First-principles data

HSE06 run on tetragonal Hf3GeO8 in I-42m finished: theoretical smallest direct band-gap energy E_g,dir = 6.57 eV, theoretical fundamental gap including spin–orbit effects = 6.37 eV, theoretical lowest direct energy gap with spin–orbit effects = 6.49 eV
HSE06 run on orthorhombic RuOF2 in Pca21 finished: theoretical smallest direct band-gap energy E_g,dir = 2.32 eV
HSE06 run on monoclinic ordered Sr0.2Ca0.8O in C2/m finished: theoretical smallest direct band-gap energy E_g,dir = 5.48 eV, theoretical fundamental gap including spin–orbit effects = 5.15 eV
HSE06 run on monoclinic Zn3V9O16 in C2 finished: theoretical smallest direct band-gap energy E_g,dir = 1.58 eV
HSE06 run on orthorhombic ordered InSe0.25S0.75 in Pmn21 finished: theoretical smallest direct band-gap energy E_g,dir = 1.68 eV, theoretical fundamental gap including spin–orbit effects = 1.49 eV
HSE06 run on triclinic Yb2SiO4(CO3) in P-1 finished: theoretical smallest direct band-gap energy E_g,dir = 4.34 eV
HSE06 run on rhombohedral Ba7Ca2Mn5O20 in R-3m finished: theoretical smallest direct band-gap energy E_g,dir = 2.75 eV
HSE06 run on tetragonal Ni2W(CN)8 in I4/mcm finished: theoretical smallest direct band-gap energy E_g,dir = 2.53 eV, theoretical fundamental gap including spin–orbit effects = 2.52 eV, theoretical lowest direct energy gap with spin–orbit effects = 2.52 eV
HSE06 run on CaOBr2 in Cm finished: theoretical smallest direct band-gap energy E_g,dir = 3.81 eV, theoretical fundamental gap including spin–orbit effects = 3.44 eV
HSE06 run on monoclinic Sr2PrSbO6 in P21/c (remark: 4f levels left out) finished: theoretical smallest direct band-gap energy E_g,dir = 5.66 eV, theoretical fundamental gap including spin–orbit effects = 5.46 eV, theoretical lowest direct energy gap with spin–orbit effects = 5.66 eV
r2SCAN+rVV10 run on monoclinic C6H14ClNO6 in P21 finished: theoretical smallest direct band-gap energy E_g,dir = 5.90 eV
HSE06 run on rhombohedral Rb2KCrI6 in R-3 finished: theoretical smallest direct band-gap energy E_g,dir = 2.19 eV, theoretical fundamental gap including spin–orbit effects = 1.81 eV
GW (G0W0 from r2SCAN) run on orthorhombic manganese selenate (MnSeO4) in Cmcm finished: theoretical smallest direct band-gap energy E_g,dir = 4.36 eV, theoretical fundamental gap including spin–orbit effects = 4.10 eV, quasiparticle weight at the valence band maximum = 0.73, quasiparticle residue at the bottom of the conduction band = 0.81
HSE06 run on triclinic CrV3Se6 in P-1 finished: theoretical smallest direct band-gap energy E_g,dir = 0.33 eV
HSE06 run on orthorhombic ZnInCrSe4 in Imma finished: theoretical smallest direct band-gap energy E_g,dir = 1.74 eV
r2SCAN run on monoclinic Y2ScCrS6 in P21/c finished: theoretical smallest direct band-gap energy E_g,dir = 1.49 eV